BaO(100) with an Y$_{2}$C$_{3}$(100) overlayer was studied in r2SCAN+rVV10, where its shortest distance across equals 2.20 Å and its interface dipole equals 2.03 eV.
Within r2SCAN+rVV10, BaF$_{2}$(110) with a Fe(110) overlayer is found to have a shortest distance across of 2.14 Å and an interface dipole of 3.00 eV.